Simulation summary

We ran HSE06@PBE on alpha-SeBr (at 6 GPa) and found that its calculated lowest direct bandgap is 1.814 eV.
When rhombohedral FeBiO3 is calculated with r²SCAN, the calculated lowest direct bandgap is 1.869 eV.
When AlCl3 (C2/m) is calculated with GW (G₀W₀@PBE), the calculated lowest direct bandgap is 7.943 eV.
We ran PBE+D3(BJ) on SnCd2O4 (Pbam, no. 55) and found that its calculated lowest direct bandgap is 0.297 eV.